| Compound | Symmetry | Case | Functional | Remark | Result |
|---|---|---|---|---|---|
| Cd1 Pb6 Se7 | #139 | - | GFN1-xTB (tight binding) | without LO-TO splitting | highest zone-center phonon 175 cm⁻¹ |
| SrTlO6I | P312 | -3% uniaxial strain along [1-100], other dimensions held | HSE06 | - | calculated band gap 3.58 eV |